First-principles data

[DFT-HSE06] Mg2MoO5 (No. 63), 5 GPa: computed minimum direct energy gap = 3.471 eV
[DFT (LDA)] MgLaAu2Zn2 (C2/m): density of states within about 0.2 eV of the Fermi energy = 0.586 states/eV per atom
[rVV10] VSn2Se6 (No. 162) (remark: not the ground state; doubtful): volume per atom = 25.3 Å³/atom
[WC] half-Heusler TiPtGe (F-43m): volume per atom = 17.4 Å³/atom